{"compound": "CdZnTe2", "space_group": "P3m1, trigonal", "system": "-3% strain along the [11-20] axis, no transverse cell relaxation", "method": "MACE-MPA-0 (machine-learned potential)", "wavenumber of the lowest-lying optical phonon at the Brillouin zone centre (negative if imaginary) [cm-1]": 32.42}
{"compound": "MoReSe4", "space_group": "P-6m2, hexagonal", "system": "at the lattice parameters of MoReS4", "method": "vdW-DF-cx", "near-Fermi-level density of states (DOS, window half-width ≈ 0.2 eV) [states/eV per atom]": 0.448}
{"compound": "TaCoCuAl", "space_group": "Pmm2, orthorhombic", "method": "optB86b-vdW", "average volume per atom [Å3/atom]": 13.6}
{"compound": "spinel cadmium gallate", "system": "uniaxially strained by +2% along [110]", "method": "DFT (PBE)", "E_strain [meV/atom]": 1.898, "uniaxial stress σ (positive in tension) [GPa]": 2.978}